DFT results

Formula & System & Method & Remark & Core-level Mo 3d5/2 binding energy (from the Fermi level, calibrated to one measured line) [eV] & Core-level Mo 3d5/2 binding-energy shift (relative to the substrate's own line) [eV] \\
\hline
bare Mo(110) slab & surface Mo atom (bonded to 10 Mo, and to 2 F of the adsorbate; 0.1 Å above the adsorbate-free surface's top heavy atom) beside reacted ClF3 (split into Cl (on Mo) and 3 × F (on Mo)), coverage 0.89 per nm² & RPBE ΔSCF on r2SCAN+rVV10 geometries & its lab check passed, but had no case like this; other products may be lower & 227.91 & 0.01 \\